First-principles data

Formula, Symmetry, Case, Theory, Lowest zone-center optical phonon frequency (negative if imaginary) [cm^-1]
ordered In0.5Ga0.5As, "P3m1, No. 156", cell parameters taken from InGaSb2, PBEsol, 53.41
C8H6Te2, "P2_1/c, No. 14", -, HSE06+D3(BJ), 30.38